Simulation summary

When the reaction O-ZnCl* + H → O-Zn* + HCl (ligand's removal by a hydrogen atom; following O-H* + ZnCl2 → O-ZnCl* + HCl; the grafted Zn is bonded to one O and one OH of the surface) on α-cristobalite SiO2(101) with 4.9 single silanols per nm² (1.63 nm² cell) is calculated with transition-state theory on HSE06-D3(BJ)//r²SCAN+rVV10 (remark: not checked against measurements), the log10 of the rate of crossing the barrier in s⁻¹ (from the gas at 1 Torr, per free site, 100 °C) is -1.7, the log10 of the rate of crossing the barrier in s⁻¹ (from the gas at 1 Torr, per free site, 200 °C) is -0.1, the log10 of the rate of crossing the barrier in s⁻¹ (from the gas at 1 Torr, per free site, 300 °C) is 0.8 and the log10 of the rate of crossing the barrier in s⁻¹ (from the gas at 1 Torr, per free site, 400 °C) is 1.5.
We ran ωB97M-V//ωB97X-D3(BJ) on the gas-phase protolysis Sn(CH3)4 + HCl → Sn(CH3)3Cl + CH4 and found that its Eckart tunneling factor at the highest transition state (100 °C) is 2.1, its Eckart tunneling factor at the highest transition state (200 °C) is 1.6, its Eckart tunneling factor at the highest transition state (300 °C) is 1.3 and its Eckart tunneling factor at the highest transition state (400 °C) is 1.2.
We ran rev-vdW-DF2 on the band of the C-C stretch of CH bonded to two C and Ru (the lower in wavenumber of 2 such; one mode per cell) at the reacting site after the step RuCp2 → Ru(C5H5)* + C5H5* on bare Mo(110) (1.1 nm² cell) (remark: such values missed their lab check in r2SCAN+rVV10; the product may have lower forms) and found that its harmonic wavenumber is 1105 cm-1.
We ran G0W0@ωB97X-D3(BJ)//ωB97X-D3(BJ) on gaseous ReBr5 (name: rhenium pentabromide) (remark: not checked against measurements) and found that its binding energy of occupied level 7 (counted from the highest, with levels of like energy grouped) is 11.3 eV, its binding energy of occupied level 8 (counted from the highest, with levels of like energy grouped) is 12.3 eV, its binding energy of occupied level 9 (counted from the highest, with levels of like energy grouped) is 12.8 eV, its binding energy of occupied level 10 (counted from the highest, with levels of like energy grouped) is 13.2 eV, its binding energy of occupied level 11 (counted from the highest, with levels of like energy grouped) is 13.6 eV and its binding energy of occupied level 12 (counted from the highest, with levels of like energy grouped) is 13.7 eV.
We ran LC-ωPBE-D3(BJ)/SMD//B3LYP-D4 on the aqueous reaction Si(NHSiH3)(NH2)2-NHSiH3 + HF + H3PO4 (Si–N cleavage, silicon nitride cluster model) (associative reaction path, 1 M etchant as a preformed complex, 3 added explicit waters) (remark: this method missed its lab check; probably overstates the barrier, as another protonated group would leave first; ωB97M-V's Si-N barriers are far below those from measured etch rates) and found that its Gibbs energy barrier at 25 °C (largest rise from the reactants or any minimum reached first) is 34.1 kJ/mol and its log10 of the Eyring rate per bond in s⁻¹ (25 °C, 1 mol/L of preassociated etchant) is 6.8.
When Ba/W co-substituted HfO2 (monoclinic, P21/c) with cation fractions of 3.12% and 3.12%, respectively (zero pressure, one Hf30BaWO64 SQS) is calculated with r²SCAN+rVV10 (remark: not checked against measurements), the energy relative to the polar Pca21 phase is -32.0 meV per formula unit.
When zinc blende ZnO doped with Ce on 4.17% of cation sites, charge-compensated by cation vacancies on 4.17% of cation sites (zero pressure, one Zn44Ce2O48 SQS) is calculated with DFT (LDA) (remark: not checked against measurements), the lattice constant a is 4.493 Å.
We ran LAK ΔSCF on r²SCAN geometries on an O atom (neighbours Ga at 1.89 Å (which has 4 O), Ga at 1.97 Å (4 O), Zn at 2.10 Å (4 O), In at 2.19 Å (5 O); 2.48 Å from the defect) at an O vacancy holding one H (charge -1; as H on metal; the missing O was bonded to 2 In, 1 Ga and 1 Zn; nearest metals Zn at 2.0 Å, In at 2.2 Å, In at 2.3 Å, Ga at 2.5 Å and Ga at 3.3 Å) in amorphous In-Ga-Zn oxide (In:Ga:Zn = 4:1:1) (remark: not checked against measurements; a learned potential made the glass; it may ionize in a larger cell; metals trap two of the electrons, and in HSE06 such forms are almost never as stable as charge +1; without the cell's charged background, about 0.2 eV higher per unit of positive charge) and found that its core-level O 1s binding-energy shift (relative to its element's mean in the defect-free film) is 1.03 eV.
When a pair made of Mg at the Si position and antisite Si on the C sublattice (MgSi–SiC) in 4H-SiC [P6_3mc, No. 186] (4H polytype, charge -1, spin 1/2, on the quasi-cubic site of C and the quasi-cubic site of Si, about C3v symmetry, nucleus: C with 4 Si at 1.92 to 1.95 Å and 1 Mg at 2.41 Å, 4.82 Å from the atom with the most spin) is calculated with DD-PBE0 on HSE06 geometries, the isotropic ¹³C hyperfine coupling a is 22.7 MHz, the axial ¹³C hyperfine coupling b (A∥ = a + 2b) is 0.31 MHz and the net spin on the atom (in its Voronoi cell) is 0.005 electrons.
We ran DFT-r2SCAN on an In atom (bonded to 5 O; to 6 O without the defect; 2.08 Å from the defect) at an O vacancy with one H 2.7 Å away (charge -1; as H on metal; the missing O was bonded to 3 In and 1 Zn; the metals nearest to the vacant site are In at 1.5 Å, In at 2.1 Å, Zn at 2.2 Å, In at 2.4 Å and In at 3.7 Å) in amorphous In-Zn mixed oxide with a molar In-to-Zn ratio of 2:1 (remark: not checked against measurements; a learned potential made the glass; it may ionize in a larger cell; metals trap two of the electrons, and in HSE06 such forms are almost never as stable as charge +1; without the cell's charged background, about 0.2 eV higher per unit of positive charge; with the core hole its sign may differ) and found that its initial-state In 1s binding-energy shift (relative to its element's mean in the defect-free film) is -0.06 eV and its initial-state In 1s binding-energy shift (relative to the same atom without the defect) is 0.35 eV.
We ran harmonic transition-state theory on optB88-vdW//rev-vdW-DF2 on the surface reaction SiH2Cl2_ad → SiHCl2_ad + H_ad on Si-terminated WSi2(112) (tetragonal phase) in the presence of 6.4 coadsorbed Br per nm² (cell cross-section 1.24 nm^2) (remark: the same calculation in rev-vdW-DF2 missed its lab check on clean surfaces' barriers; the layer has a lower arrangement that the search missed; the barrier may be too high, as the path starts above the reactants' lowest state; the surface itself rearranges; the layer rearranges into a higher form than its reference, and a lower one may exist) and found that its log10 of the reaction probability per collision from the gas (300 °C, if the layer doesn't block it) is -14.1.
When an F atom (in a molecule with no bond to the surface; bonded to Cl) of intact adsorbed ClF3 on non-crystalline InGaZnO4 carrying 6.9 OH per nm² of surface (surface coverage 0.86 nm⁻²) is calculated with r²SCAN on r²SCAN+rVV10 geometries (remark: one small patch, and a learned potential made the glass; the surface is metastable, as it has a lower form; at best metastable, as a reacted form is lower; less sure, as electrons probably drifted into a level that the hole pulls down), the Bader charge of F (with the core hole, counting its charge) is 0.01 e and the adsorbate's gain of Bader electrons with the core hole (which overstates the charge transfer) is 0.25.